First-principles data

With r2SCAN meta-GGA, we obtain for Ta2Na2Se3S (P3m1) (+1% biaxial strain in the (0001) plane) an electron effective mass m* of 0.54 mₑ.
Calculations on CaAuGa6 (P4/mmm) (-3% biaxial strain in the (001) plane) with r2SCAN meta-GGA yield an ε⊥ (normal to the (001) plane) of 4.456 %.
With r2SCAN+rVV10, we obtain for As4Se2S3 (C2/c) (-3.6% uniaxial strain along [100]) (remark: doubtful) an absorption index k at 589 nm of 0.930.
With DD-r2SCANH, we obtain for Y2SrCl8 (P4/mmm) a calculated direct band gap of 6.010 eV.
With r2SCAN meta-GGA, we obtain for Co7Nb (Fm-3m) a net spin moment of 1.21 Bohr magnetons per atom.
Calculations on Zn3Hg2MgTe6 (Pmm2) with HSE06 hybrid DFT yield a largest Te–ligand distance in the first coordination shell of 2.824 Å.
Calculations on GaInAg2S4 (I-42m) with DFT (PBEsol) yield a mean atomic volume of 22.3 Å³ per atom.
Calculations on AlCa2LiSe4 (I-4) with HSE06 hybrid DFT yield a theoretical density of 3.091 g/cm3, a nearest-neighbor distance averaged over all atoms of 2.536 Å, a cell length a of 6.258 Å, a c-axis lattice parameter of 11.79 Å and an average nearest-neighbor distance at the 4-coordinate Ca site of 2.850 Å.
Calculations on LuLiS2 (R-3m) (-3% biaxial strain in the (0001) plane) with DD-r2SCANH yield a calculated bandgap of 3.21 eV.
Calculations on SrMgNi2Si2 (P-3m1) (on the lattice of SrMgPt2Si2) with HSE12 yield a near-Fermi-level density of states (DOS, window half-width ≈ 0.2 eV) of 0.264 states/eV per atom.
With PET-OMat-S (machine-learned potential), we obtain for Au2MgCaSi2 (P-3m1) an E_f of -0.48 eV atom⁻¹.
When Ni2Si (Pnma) is measured, the band gap is 0 eV (metallic, no gap). Calculations on Ni2Si (dinickel silicide) (Pnma) with DFT-LDA yield a calculated bandgap of 0.00 eV.
With vdW-DF3-opt2, we obtain for Hg2Sr3P4 (C2/m) (+3% biaxial strain in the (010) plane) a strain energy of 12.70 meV per atom and an average in-plane stress (σxx + σyy)/2 (tensile > 0) of 2.733 GPa.
With HSE06 hybrid DFT, we obtain for Au7PtZr (Imm2) a mean atomic volume of 17.7 Å³ per atom.
Calculations on LaYSbBi (R3m) (+1% uniaxial strain along [11-20]) with r2SCAN meta-GGA yield a near-Fermi-level density of states (DOS, window half-width ≈ 0.2 eV) of 0.105 states/eV per atom, a strain energy of 0.715 meV per atom and a uniaxial tensile stress (negative in compression) of 0.697 GPa.
With HSE06 hybrid DFT, we obtain for V2MgP2O10 (C2/m) (+2% uniaxial strain along [010]) a calculated bandgap of 3.68 eV.